Calculated properties

compound, symmetry, system, theory, remark, result
gaseous SiMe2(tBu)⁻, -, "singlet, anion of: (tert-butyl)dimethylsilicon", ωB97X-D3(BJ), -, zero-point energy 5.266 eV
non-crystalline ZrO2, -, "reaction Zr-O + NH3 → Zr-NH2 + H-O of one molecule with one Zr-O bond, lowest located in a site search for this bond type", PBE0-D3(BJ) on r2SCAN+rVV10 geometries, "barely checked against measurements; a learned potential made the glass; probably about 0.2 eV too low, to judge by coupled cluster on molecules; the search is unsure in glasses with a metal; the molecule may have easier ways to react; the attacked bond doesn't fully break", energy of the transition state with respect to the separated reactants (free molecule and glass) 0.13 eV
gaseous GeMe4, -, name: tetramethylgermane, ωB97M-V without VV10//ωB97X-D3(BJ), not checked against measurements, static electronic polarizability (α_xx + α_yy + α_zz)/3 12.4 Å3
4H-silicon carbide, "P63mc, hexagonal", "complex formed by a P substitutional on Si and a B substitutional on Si, ground-state configuration in each charge state", DFT-HSE06, not checked against measurements, "lowest eigenvalue of the elastic dipole tensor in charge state 0 (positive for lattice expansion) -13.7 eV; intermediate principal elastic dipole component, charge 0 (sign convention: positive = expansive) -13.3 eV; largest eigenvalue of the defect force-dipole tensor at charge 0 (positive when the defect expands the lattice) -12.7 eV"
single La impurity atom in H-free SiOC glass with 9% C, -, "q = +1, mean over supercells", HSE06 on r2SCAN geometries, not checked against measurements; the glass is a bond-switching model; an electronic state is unsure; a lower path may be missing; charge or spin leaves the guest in some cells, barrier to diffuse 10 Å from its lowest-energy site 3.44 eV
3-atom ruthenium cluster on the (111) surface of rhodium, -, "most stable cluster geometry obtained, surface reaction not included", RPBE, the same calculation in r2SCAN+rVV10 missed its lab check; its magnetic state differs between methods, "energy released per atom when isolated adatoms aggregate into the cluster (positive if exothermic) 0.60 eV; energy to remove one atom from the cluster as an isolated adatom 1.08 eV; formation energy per atom relative to the bulk metal 1.39 eV; cohesive energy per atom of the adsorbed cluster, including its bonding to the surface, vs. free atoms (positive = bound) 4.58 eV"
"amorphous mixed oxide of indium, gallium and zinc in the atomic proportions 1:3:6", -, "O atom (bonded to 1 Ga and 3 Zn; 2.01 Å from the defect) at an O vacancy (charge +2; the missing O was bonded to 1 Ga and 2 Zn; nearest metals Zn at 1.9 Å, Ga at 2.4 Å, Zn at 2.5 Å, Ga at 2.8 Å and Zn at 3.6 Å)", DFT-r2SCAN, "not checked against measurements; a learned potential made the glass; without the cell's charged background, about 0.2 eV higher per unit of positive charge; with the core hole its sign may differ", initial-state O 1s core-level binding energy shift relative to the O average in the defect-free film 0.86 eV; initial-state ΔBE(O 1s) vs. the same atom without the defect 0.63 eV
gas-phase dissociative ionization e⁻ + GaMe2(nPr) → GaMe2 + nPr⁺ (rearranged) + 2 e⁻, -, -, CCSD(T)//ωB97X-D3(BJ), not checked against measurements, thermochemical onset at 0 K 10.41 eV
amorphous Si52N56H16 (a model of Si-rich SiN:H at 13 at.% H concentration), -, "reaction Si-Si + HF → Si-F + H-Si of one molecule with one Si-Si bond, attack on Si bonded to 3 N and 1 Si at one representative 2.34 Å bond, displacing Si bonded to 3 N and 1 Si at 94°, 101° and 129° to the breaking bond", rev-vdW-DF2 on r2SCAN+rVV10 geometries, the same calculation in r2SCAN+rVV10 missed its lab check on reaction energies; the glass is a bond-switching model; other bonds change too, energy of the product minus that of the free molecule plus the empty glass -0.18 eV
InGaZnO4, P2/m, "W on In's site next to a vacancy of In, with its cations ordered, in its lowest form at each charge", DFT-HSE06, the supercell may bias an open shell's anisotropy; not checked against measurements, "lowest principal value of the defect elastic dipole, q = +1, Fermi energy at the valence-band maximum (expansion positive) -6.4 eV; median eigenvalue of P_ij for q = +1 and E_F = E_v (positive = lattice expansion) -3.4 eV; largest elastic dipole eigenvalue at charge +1, Fermi energy at the valence-band maximum (positive if the lattice expands) 10.9 eV"
Ru(0001) (clean), -, "band of the rock of CH3 bonded to C (mixed with the C-C stretch of CH3 bonded to C; the lower in wavenumber of 2 such; one mode per cell) at the reacting site after the step EtSH → SEt* + H* (EtSH dissociates at a bond to H), 1.0 nm² per periodic cell", DFT-PBEsol, such values missed their lab check in r2SCAN+rVV10; the product may have lower forms, ω_harm 936 1/cm
unmodified molybdenum (110), -, "ordered monolayer of the carboxylic acid C11H5F17O2 (R-COOH → RCOO* + ½ H2, R = 1H,1H,2H,2H-perfluorodecyl), coverage 2.38 molecules nm⁻², 1 per surface cell", rev-vdW-DF2, "this kind of calculation missed its lab check; such tilts were far too large; a carboxylate has bent over, and binds through its carbon too", tail tilt angle θ from the surface normal 54 deg
c-boron phosphide, -, "H substitutional on P, neutral, H relaxed off-center, defect concentration 1 × 10²⁰ cm⁻³", HSE06 (partly with r2SCAN force constants) + T-matrix and Boltzmann transport, "the same calculation in r2SCAN missed its lab check; from a small supercell, whose images affect the defect strongly", lattice thermal conductivity at 300 K with defect scattering from the mass difference only 359 W/m-K; lattice thermal conductivity at 300 K with defect scattering from force-constant changes only 142 W/m-K
cyclo[CH2CH2CHCHCH2CHCHCH]* to cyclo[CH2CHCHCHCH2CHCHCH]* + H* over Al-terminated θ-CuAl2(001), -, -, RPBE//rev-vdW-DF2, not checked against measurements, energy of reaction with all species adsorbed separately 0.19 eV
gaseous ZnH(SMe), -, name: hydrido(methanethiolato)zinc, binary-encounter-Bethe (BEB) theory on Hartree-Fock orbitals with an ωB97M-V threshold, not checked against measurements, electron-impact TICS at 70 eV 9.97 Å²; electron-impact TICS at 100 eV 9.56 Å²; electron-impact TICS at 200 eV 7.61 Å²; electron-impact TICS at 500 eV 4.64 Å²; electron-impact TICS at 1000 eV 2.91 Å²
a-InGaO (In:Ga = 1:1), -, "O atom (bonded to 2 In and 1 Ga; 2.68 Å from the defect) at an O vacancy holding one H (charge -1; as H on metal; the missing O was bonded to 2 In and 1 Ga; nearest metals Ga at 1.7 Å, In at 2.3 Å, In at 2.4 Å, Ga at 3.1 Å and In at 3.2 Å)", DFT-r2SCAN, "not checked against measurements; a learned potential made the glass; metals trap two of the electrons, and in HSE06 such forms are almost never as stable as charge +1; without the cell's charged background, about 0.2 eV higher per unit of positive charge; with the core hole its sign may differ", initial-state O 1s core-level binding energy shift relative to the O average in the defect-free film -0.15 eV; initial-state ΔBE(O 1s) vs. the same atom without the defect 0.15 eV
scission of the Si-N bond of SiF3-NH2 (a Si3N4 model cluster) by HF2⁻ in aqueous solution, -, "3 added explicit waters, c(etchant) = 1 mol/L, associative path instead of the lowest path located", DLPNO-CCSD(T)/CBS//B3LYP-D4 plus ωB97M-V/SMD solvation, "this method missed its lab check; rough, as a constrained structure stands in for a saddle; ωB97M-V's Si-N barriers are far below those from measured etch rates", "effective activation Gibbs energy at 25 °C (maximum rise above the lowest preceding minimum, reactants included) 60.6 kJ/mol"
molybdenum disilicide, "I4/mmm, tetragonal", "random distribution of Ge on the Si sublattice, 12.2 defects per 100 lattice sites, i.e. 18% of the Si sublattice", DFT-PBEsol, -, "electronic density of states at the Fermi energy, N(E_F) 0.089 states/(eV atom)"
the gas-phase dissociation Al(nBu)Cl2 → Al(nBu)Cl + Cl, -, -, B2GP-PLYP-D3(BJ)//ωB97X-D3(BJ), not checked against measurements, bond dissociation energy D_0 5.07 eV
BCl⁻ + NH3⁺ ion-pair channel of gas-phase BCl(NH3) under electron impact, -, -, B2GP-PLYP-D3(BJ)//ωB97X-D3(BJ), not checked against measurements, thermochemical onset at 0 K 10.34 eV
a-InGaO (In:Ga = 1:5), -, "O atom (bonded to 3 Ga; 3.88 Å from the defect) at interstitial H (charge -1; as H on metal; nearest metals Ga at 1.6 Å, Ga at 2.0 Å, Ga at 2.4 Å, In at 3.1 Å and Ga at 3.2 Å)", HSE06 on r2SCAN geometries, such values missed their lab check; a learned potential made the glass; usually not the lowest form at this charge, ¹⁷O NMR quadrupolar coupling parameter C_Q 3.76 MHz
Rh_4 supported on α-cristobalite SiO2(101) with Si-CH3 groups at a coverage of 4.9 nm⁻², -, "most stable cluster geometry obtained, surface reaction not included", DFT-PBEsol, the same calculation in r2SCAN+rVV10 missed its lab check; an atom lies within the surface; rests on an intact structure that is metastable against reacting with the surface, energy released per atom when isolated adatoms aggregate into the cluster (positive if exothermic) 1.20 eV; energy to remove one atom from the cluster as an isolated adatom 2.94 eV
gaseous Al(OMe)3, -, name: trimethoxoaluminium, ωB97X-D3(BJ), -, distance between the central Al atom and a coordinating O atom 1.684 angstrom; O–Al–O angle 120 deg
HfF4 + SiH2Cl2 → HfHF3 + SiHCl2F ligand-exchange transition state in the gas phase, -, step 1 of the 2-step singlet mechanism, ωB97X-D3(BJ), -, imaginary frequency ν‡ (absolute value) 92 1/cm; bond length d_Hf–Si of the additional bond between the two reacting species 2.89 angstrom; Mayer bond order of the additional Hf–Si bond between the two reactants 0.18; bond length d_Hf–Cl of the additional bond between the two reacting species 2.73 angstrom; Mayer bond order of the additional Hf–Cl bond between the two reactants 0.32; sum of Hirshfeld atomic charges Σq over the fragment from reactant 1 -0.09 e
gaseous HfCl4(thf), -, name: tetrachloro(tetrahydrofuran)hafnium, ωB97X-D3(BJ), -, Hirshfeld charge q(Hf) 0.59 e; minimum Hirshfeld charge on a single Cl atom -0.22 e; max. Hirshfeld charge on one Cl atom -0.20 e; Hirshfeld charge on the tetrahydrofuran ligand 0.25 e
Al replacing Si at the (011) twin boundary of C54-type TiSi2, -, "solute coverage 0.88 nm⁻², axes a < b < c", DFT-PBEsol, not checked against measurements; the solute's site lies off the boundary plane, E_seg at the most stable site vs. the same site type in bulk TiSi2 (negative if bound) 0.00 eV
substitutional nitrogen (N_O) with additional fluorine near the a-Al2O3/a-InGaZnO4 heterointerface, -, 0.2 angstroms inside the InGaZnO4 (amorphous) from interface 1, HISS, one site in one model; one charge is only metastable; the glass itself may hold the carrier; includes a wider rearrangement of the stack; its depth differs with its charge; the same calculation in HSE06 missed its lab check, "E_t − E_v (+4/+3), a-InGaZnO4 3.56 eV"
monoclinic HfO2, P21/c, "N on O's site next to interstitial H, charge +1, spin 1/2, on the O site with 3 Hf at a mean 2.08 Å, about C1 symmetry, nucleus: O with 3 Hf at 2.05 to 2.16 Å, 2.5 Å from the atom with the most spin", PBEsol on HSE06 geometries, "this charge is never the stable one; the sign means little, as η is near 1", oxygen-17 quadrupole coupling constant (QCC) 1.25 MHz
zinc-blende GaAs, F-43m, "Cd on Ga's site, charge -1, no free-carrier scattering, 1e20 defects/cm³", r2SCAN + T-matrix and Boltzmann transport, this method missed its lab check on dopants that give free carriers; the defect's scattering is probably a little low, lattice thermal conductivity reduction at 300 K 37 %; Δ(1/κ) at 300 K 14 m K/kW
Li2BaMg2Ge2, "R-3m, rhombohedral", geometry optimized at the r²SCAN level, DFT-PBEsol, -, Sharvin conductance per unit area through the (0001) plane 0.0818 ×10¹⁵ S/m²; Sharvin conductance per unit area through the (10-10) plane 0.0855 ×10¹⁵ S/m²; Sharvin conductance per unit area through the (11-20) plane 0.0859 ×10¹⁵ S/m²; Sharvin conductance per unit area through the (10-11) plane 0.0855 ×10¹⁵ S/m²
tmm adsorbed on Si-terminated tetragonal WSi2(112), -, tmm: trimethylenemethane, rev-vdW-DF2, this method missed its lab check, formation energy referenced to gas-phase CH4 and H2 2.61 eV
the aqueous cleavage of the Si-O bond of Si(OSiH3)F2-OSiH3 (a cluster model of SiO2) by F⁻ with NH4⁺, -, "3 further explicit waters, etchant at 1 mol/L, its parts already together, associative path", ωB97M-V/SMD//B3LYP-D4, this method missed its lab check, "effective activation Gibbs energy at 25 °C (maximum rise above the lowest preceding minimum, reactants included) 51.1 kJ/mol; log10(k_Eyring/s⁻¹) per bond at 25 °C with 1 mol/L pre-associated etchant 3.8"